DFT results

SOGGA run on C22H24S2 (P-1), at 3 GPa finished: average electron effective mass = 3.83 m0
r2SCAN meta-GGA run on ferroelectric LiTaO3 (#161), +1% uniaxial strain along [1-100] (remark: doubtful) finished: average electron effective mass = 1.03 m0
WC run on trigonal Mg3Zn3S2Se4 (#156), at 1 GPa finished: average electron effective mass = 0.16 m0
r2SCAN meta-GGA run on rhombohedral CsBrF6 (#166), +3% uniaxial strain along [0001] (remark: doubtful) finished: average electron effective mass = 1.88 m0
v2-sregTM run on titanite-type CaSi2O5 (C2/c) finished: average electron effective mass = 0.46 m0
HSE06 hybrid DFT run on trigonal LaLiCdAs2 (#156), +1.5% biaxial strain in the (0001) plane, other dimensions held finished: average electron effective mass = 0.54 m0
r2SCAN meta-GGA run on orthorhombic CsRb3Na2Li2Te4 (#42) finished: average electron effective mass = 0.25 m0
SG4 run on triclinic C10H10O4Te2 (#2), at 1 GPa (remark: doubtful) finished: average electron effective mass = 1.68 m0
MN15-L run on β-acetonitrile (C2H3N) (#36) (remark: doubtful) finished: average electron effective mass = 1.50 m0
DFT (PBEsol) run on monoclinic BeCuGaSe3 (#9), +1% biaxial strain in the (001) plane finished: average electron effective mass = 0.11 m0
DFT (PBEsol) run on Cu2ZnCdGa2S6 (P1), +1.2% biaxial strain in the (001) plane finished: average electron effective mass = 0.10 m0
HSE06+D3 run on Kr (Fm-3m), +2% biaxial strain in the (111) plane finished: average electron effective mass = 0.53 m0; vs experiment: unstrained Kr (solid, Fm-3m): electron mass 0.5 m_e (from Wannier series of methyl iodide impurity, impurity absorption spectra)